Computed values

When cleavage fracture on a (111) plane decorated with As_Cu substitutional defects in Cu (copper) (#225) (As coverage 4.52 atoms nm⁻² or 1 per 4 primitive 1×1 cells, no net cell charge, cleavage through a 2.06 Å interlayer gap) is calculated with RPBE on rescaled r2SCAN geometries (remark: the same calculation in r2SCAN missed its lab check), the E_seg per As atom (bulk → relaxed cleavage surface, negative values weaken cohesion) is -0.97 eV and the relaxed (W_sep − W_sep,pure)/W_sep,pure is -29.9 %.